{"compound": "gas-phase proton-transfer reaction MoOCl2F2 + HF → MoOClF3 + HCl", "method": "r2SCAN-D4//ωB97X-D3(BJ)", "remark": "the same calculation in ωB97M-V missed its lab check on activation energies", "activation enthalpy at 298 K relative to the separated reactants on the singlet surface [kJ/mol]": 8.6}
{"compound": "the reaction Rh(CH2CHCH2)3* → Rh(CH2CHCH2)2(CH2CHCH)* + H* on Rh(211) precovered with 7.9 O per nm²", "system": "1.78 nm² cell", "method": "harmonic transition-state theory on optB88-vdW//rev-vdW-DF2", "remark": "the same calculation in rev-vdW-DF2 missed its lab check on clean surfaces' barriers; may be too fast, as any rise to the separated fragments isn't counted", "log10 of the forward rate constant in s⁻¹ at 200 °C": 8.9, "log10 of the forward rate constant in s⁻¹ at 300 °C": 9.6, "log10 of the forward rate constant in s⁻¹ at 400 °C": 10.1, "log10 of the reactive sticking coefficient at 300 °C, neglecting site blocking by the layer": 0.0}
{"compound": "thermal ALD of MoSi2 on Mo/Si-terminated tetragonal MoSi2(110) from Mo((CH3)3CN)2(N(CH3)2)2, then SiH4", "system": "doses: 10 Pa for 2 s then 100 Pa for 10 s, with 5 s purges", "method": "a mean-field microkinetic model on rev-vdW-DF2 (worse than guessing on published processes)", "remark": "this model missed its lab check; growth from the precursor alone may be false; the model has no sink for the precursor's carbon, so any that stays limits growth; saturation is unsure, as dense layers rebuild the surface; no growth of MoSi2, with solid SiC favoured; that may be false, as this functional puts deposition too far uphill; not yet steady", "net Mo deposition per ALD cycle at 400 °C [atoms/nm²]": 0.0089, "net Si deposition per ALD cycle at 400 °C [atoms/nm²]": 0.018}
{"compound": "SiH3Cl on Ni/Si-terminated NiSi(111) with 1.9 Me-amd nm⁻² preadsorbed", "system": "1.54 nm² cell, Me-amd: N,N'-dimethylacetamidinate", "method": "optB88-vdW//rev-vdW-DF2", "remark": "the same calculation in rev-vdW-DF2 missed its lab check on clean surfaces; an adsorbed state may be short-lived; the search may have missed a lower arrangement of the layer; the clean surface's cell may differ in width", "adsorption energy relative to that on the clean surface (positive = destabilized) [eV]": -0.19}